Computed values

We ran DFT (PBE) on HfSSe [R3m] and found that its a is 7.500 Å and its c-axis length is 18.29 Å.

When Cu substituting for Co in MnFe6Co [P4/mmm] (1 in 4) is calculated with DFT (PBE), the a is 5.672 Å, the c-axis length is 2.829 Å, the average nearest-neighbor distance at the 8-coordinate dopant site is 2.489 Å and the ΔV_atom/V_atom is 0.016 %.

Measurements on CsPbI3 (Pm-3m) find a = 6.289 Å (cubic perovskite). We ran DFT (r2SCAN) on α-CsPbI3 [Pm-3m] and found that its a is 6.338 Å, its D_calc is 4.702 g/cm^3, its mean nearest-neighbour distance is 3.431 Å and its I–neighbour distance averaged over the 2 closest atoms is 3.169 Å.

When Ge replacing Ga (GeGa) (site 1 of 2) in Ga4AlSb5 [Imm2] (25% Ge-doped) is calculated with DFT (r2SCAN), the a is 4.366 Å, the lattice parameter b is 21.95 Å, the c-axis length is 6.196 Å, the average nearest-neighbor distance at the 4-coordinate dopant site is 2.733 Å and the ΔV_atom/V_atom is 2.240 %.